Simulation summary

1. Zr3O (Imma), (110) surface: r²SCAN work function 3.60 eV
2. (210) Ti2P surface (Pnnm): r²SCAN work function 4.07 eV